First-principles data

formula & system & functional & remark & activation energy Ea with respect to the adsorbed reactant state [eV] & TS energy relative to isolated reactants [eV] & reverse activation barrier with respect to the adsorbed final state [eV] & ΔE_overall (maximum of later-state minus earlier-state energy, incl. desorption) [eV] \\
\hline
α-cristobalite SiO2(101) with 4.9 Si-CH3 per nm² & etch step (*O)3Si(CH3) + HF(g) + NH3(g) → (*O)2SiF(CH3) + *OH + NH3(g) (HF breaking the Si-O back bond, with NH3 as the proton's relay), 1.63 nm² cell & HSE06-D3(BJ)//r²SCAN+rVV10 with a CCSD(T) cluster correction & r2SCAN+rVV10 missed its lab check on barriers; the saddle may be that of another motion & 1.24 & 0.39 & 0.39 & 1.24 \\